First-principles data

Formula & Symmetry & System & Theory & Remark & Theoretical E_gap [eV] \\
\hline
BiAg3Se4 & I-42m & +2.4% biaxial (001) strain at constant perpendicular cell length & HSE06 & - & 0.0 \\
Cd2GeSe4 & C2 & - & TASK & - & 2.2 \\
Fe3MnTe4 & P-42m & - & HSE06 & doubtful & 1.3 \\
BiAg3O4 & Fmm2 & - & r2SCAN & - & 0.0 \\